Calculated properties

When a C atom (bonded to 3 H and O; one of 4 alike) of intact adsorbed Ti(OMe)4 on clean Si(100)-p(2×2) surface with asymmetric dimers (0.85 nm⁻² coverage) is calculated with r²SCAN on r²SCAN+rVV10 geometries (remark: less sure, as electrons probably drifted into a level that the hole pulls down), the Bader charge of C (with the core hole, counting its charge) is -0.55 e and the adsorbate's gain of Bader electrons with the core hole (which overstates the charge transfer) is 0.31.
When an O atom (bonded to 3 In and 1 Zn; 2.69 Å from the defect) at an O vacancy holding two H (charge 0; as two H on metals; the missing O was bonded to 3 In and 1 Ga; nearest metals Ga at 1.9 Å, In at 2.3 Å, In at 2.4 Å, In at 2.8 Å and In at 3.6 Å) in InGaZnO4 (amorphous, low density, 5.53 g/cm³) is calculated with r2SCAN (remark: such values missed their lab check; a learned potential made the glass; includes a lasting rearrangement of the glass), the quadrupole coupling C_Q of ¹⁷O is 3.26 MHz and the field-gradient asymmetry η is 0.44.